Computed values

Cs3SbO4 [Pnma] by hybrid DFT (HSE06) => calculated minimum direct band gap 4.65 eV
ThSnO2F2 [P4mm] by optB86b-vdW => calculated minimum direct band gap 3.44 eV